{"compound": "ScZrFe4", "space_group": "#216", "method": "DFT-r2SCAN", "wavelength of the reflectance dip [nm]": 410, "dip reflectivity R_dip [%]": 48}